At the PET-OMat-S (machine-learned potential) level, rhombohedral NbTaHf2C2N2 (space group R3m) (superlattice with 1/1 periodicity) shows an elastic stiffness constant C44 of 162.1 GPa, an isotropic Poisson ratio (VRH) of 0.262, a polycrystalline longitudinal elastic wave velocity v_l of 6.153 km/s, a shear sound speed (polycrystalline) of 3.494 km/s and an elastic-constant Debye temperature T_D of 510.8 K.

At the MACE-MPA-0 (machine-learned potential) level, HfCrCN (space group P3m1) (remark: not the ground state) shows an elastic stiffness constant C44 of 57.58 GPa and a highest phonon frequency at q = 0 for the cell used in the calculation of 463.1 cm-1.

At the EAM (force field) level, trigonal Cu2Ni2PtCo (space group P3m1) (superlattice with 1/1 periodicity) shows an elastic stiffness constant C44 of 51.23 GPa.

At the MACE-MPA-0 (machine-learned potential) level, AlInGa2Sb4 (space group P3m1) (1 + 1 superlattice) shows an elastic stiffness constant C44 of 20.85 GPa, an isotropic Poisson ratio (VRH) of 0.287, a Vickers hardness predicted by an empirical model of 3.512 GPa, a polycrystalline longitudinal elastic wave velocity v_l of 3.909 km/s, a shear sound speed (polycrystalline) of 2.136 km/s and an elastic-constant Debye temperature T_D of 225.1 K.

At the PET-OMat-S (machine-learned potential) level, tetragonal PtNiFe6 (space group P4/mmm) (superlattice with 1/1 periodicity) (remark: doubtful: it relaxed to a cell whose proportions differ from the given one's by over 8%) shows an elastic stiffness constant C44 of 95.95 GPa, an isotropic Poisson ratio (VRH) of 0.338, a polycrystalline longitudinal elastic wave velocity v_l of 4.488 km/s, a shear sound speed (polycrystalline) of 2.219 km/s and an elastic-constant Debye temperature T_D of 321.6 K.

According to MACE-MPA-0 (machine-learned potential), tetragonal Hf4CN (space group I-4m2) has an elastic stiffness constant C44 of 94.23 GPa and a highest phonon frequency at q = 0 for the cell used in the calculation of 518.9 cm-1.

At the MEAM (force field) level, Ni2MnFe (space group P-6m2) (1 + 1 superlattice) shows an elastic stiffness constant C44 of 57.33 GPa, an isotropic Poisson ratio (VRH) of 0.326, a polycrystalline longitudinal elastic wave velocity v_l of 5.636 km/s, a shear sound speed (polycrystalline) of 2.864 km/s and an elastic-constant Debye temperature T_D of 422.2 K.

At the Stillinger-Weber (force field) level, trigonal Zn2HgCdS2Se2 (space group P3m1) (superlattice with 1/1 periodicity) shows an elastic stiffness constant C44 of 29.37 GPa, an isotropic Poisson ratio (VRH) of 0.296, a polycrystalline longitudinal elastic wave velocity v_l of 4.415 km/s, a shear sound speed (polycrystalline) of 2.375 km/s and an elastic-constant Debye temperature T_D of 274.0 K.

At the PET-MAD-S 1.6+D3(BJ) (machine-learned potential) level, rhombohedral Mo2TeSSe2 (space group R3m) (superlattice with 1/1 periodicity) shows an elastic stiffness constant C44 of 8.90 GPa and an isotropic Poisson ratio (VRH) of 0.226.

At the PET-MAD-S 1.6 (machine-learned potential) level, HfZrW2C2 (space group P3m1) (1 + 1 superlattice) shows an elastic stiffness constant C44 of 44.84 GPa.

According to MACE-MPA-0 (machine-learned potential), rhombohedral SnZnMgSiO6 (space group R3) (superlattice with 1/1 periodicity) has an elastic stiffness constant C44 of 98.37 GPa, a highest phonon frequency at q = 0 for the cell used in the calculation of 743.7 cm-1, an isotropic Poisson ratio (VRH) of 0.280, a polycrystalline longitudinal elastic wave velocity v_l of 7.777 km/s, a shear sound speed (polycrystalline) of 4.302 km/s and an elastic-constant Debye temperature T_D of 659.5 K.

According to PET-OMAD-S (machine-learned potential), trigonal WMoTi2Se2S2 (space group P3m1) (superlattice with 1/1 periodicity) has an elastic stiffness constant C44 of 157.1 GPa.

According to PET-MAD-S 1.6 (machine-learned potential), Zn4TeSSe2 (space group P3m1) (1 + 1 superlattice) has an elastic stiffness constant C44 of 24.89 GPa, an isotropic Poisson ratio (VRH) of 0.291, a polycrystalline longitudinal elastic wave velocity v_l of 4.359 km/s, a shear sound speed (polycrystalline) of 2.368 km/s and an elastic-constant Debye temperature T_D of 275.1 K.

According to PET-MAD-S 1.6 (machine-learned potential), trigonal Cd2PCl (space group P3m1) has an elastic stiffness constant C44 of 3.44 GPa and a highest phonon frequency at q = 0 for the cell used in the calculation of 311.0 cm-1.

At the MACE-MPA-0 (machine-learned potential) level, hexagonal NbTaC2 (space group P-6m2) shows an elastic stiffness constant C44 of 108.4 GPa.

At the PET-OMat-S (machine-learned potential) level, trigonal SnPdNiAg (space group P3m1) shows an elastic stiffness constant C44 of 17.83 GPa and a highest phonon frequency at q = 0 for the cell used in the calculation of 249.1 cm-1.

According to MACE-MPA-0 (machine-learned potential), rhombohedral Sn3HfSe4S4 (space group R-3m) (superlattice with 2/2 periodicity) has an elastic stiffness constant C44 of 16.07 GPa, an isotropic Poisson ratio (VRH) of 0.243, a polycrystalline longitudinal elastic wave velocity v_l of 3.298 km/s, a shear sound speed (polycrystalline) of 1.921 km/s and an elastic-constant Debye temperature T_D of 214.1 K.

According to PET-MAD-S 1.6+D3(BJ) (machine-learned potential), trigonal SnGeS2Se2 (space group P3m1) (superlattice with 1/1 periodicity) has an elastic stiffness constant C44 of 9.40 GPa and an isotropic Poisson ratio (VRH) of 0.285.